First-principles data

Co3Pd2Ni3 (space group Pm)
functional: MACE-MPA-0 (machine-learned potential)
remark: without LO-TO splitting
top zone-centre optical mode: 259 cm-1

MgTiCo6C2 (space group P4/mmm), +1% uniaxial strain along [100]
functional: DFT-PBEsol
total energy per atom referenced to zero strain: 1.222 meV per atom
uniaxial stress (+ tensile, − compressive): 3.803 GPa